DFT results

Task: estimate the PBEsol result for CoPd5 [P-62m] (remark: without LO-TO splitting).
Answer: ω_max(Γ) 233 1/cm